Calculations on Mg in place of Hf at the 180° domain wall on (100) in polar orthorhombic (Pca21) Hf0.5Zr0.5O2 (with the tetragonal pattern reversed and the polar layers in register, cations ordered in planes that alternate along c, charge -2, defect at (0, 0, 0) of the non-polar parent's cell, one defect per 51 Å² of wall) with PBEsol on r2SCAN+rVV10 geometries (remark: not checked against measurements; the wall slides freely from some places; uncorrected for its images' field, which can attract the wall) yield a binding energy to the wall (positive if they attract) of 0.259 eV.
Calculations on Mg on the Hf sublattice at the 180° domain boundary on (010) in polar orthorhombic HfO2 (Pca2_1, No. 29) (wall without tetragonal-mode reversal or polar-layer shift, one q = -2 defect per 53 Å² of wall, located at (0, 0, 0) in the non-polar parent cell) with LDA on r2SCAN+rVV10 geometries (remark: not checked against measurements; uncorrected for its images' field, which can attract the wall) yield a binding energy to the wall (positive if they attract) of 0.062 eV and a size of its energy difference between the two domains of 0.002 eV.
With PBEsol on r2SCAN+rVV10 geometries, we obtain for V_O point defect at the 180° DW on (010) in o-HfO2 (Pca2_1) (with the tetragonal pattern kept and the polar layers in register, at +1% biaxial strain across the polar axis, charge +2, defect at (0.25, 0.75, 0.25) of the non-polar parent's cell, 3-fold O site, one defect per 53 Å² of wall) (remark: not checked against measurements; the wall slides freely from some places; the wall is held partway through a step, so it depends on the defects' spacing; uncorrected for its images' field, which can attract the wall) a binding energy to the wall (positive if they attract) of 0.516 eV.